Computed values

Task: estimate the r2SCAN with spin–orbit coupling result for Ir2RhNi2 (C2/m).
Answer: magnetic anisotropy constant 0.13 MJ/m³ and magnetic anisotropy energy 0.018 meV per magnetic atom

Q: What does r2SCAN with spin–orbit coupling give for Ir2NiV (P4/mmm)?
A: The magnetic anisotropy constant is 1.18 MJ/m³, the magnetic anisotropy energy is 0.095 meV per magnetic atom and the spin magnetisation is 0.07 T.